Computed values

Q: What does harmonic transition-state theory on RPBE//rev-vdW-DF2 give for the reaction Hf(NH2)Cp2* → HfCp2(NH)* + H* on Hf/N-terminated HfN(100) (remark: an adsorbate's ring lies on the surface, and has nearly left its metal)?
A: The log10 k_b (s⁻¹ per site, unit coverages) at 300 °C is -2.3.

Task: estimate the harmonic transition-state theory on r²SCAN+rVV10//rev-vdW-DF2 result for the surface reaction CH₃CH₂OH_ads → CH₃CHOH_ads + H_ads on Mo(110) with 8.9 × 10¹⁴ cm⁻² of preadsorbed Cl (1.12 nm² cell) (remark: the same calculation in rev-vdW-DF2 missed its lab check on clean surfaces' barriers; the layer rearranges into a higher form than its reference, and a lower one may exist; an adsorbed state may be short-lived; only an estimate, as no saddle converged).
Answer: log10 k_b (s⁻¹ per site, unit coverages) at 300 °C 11.9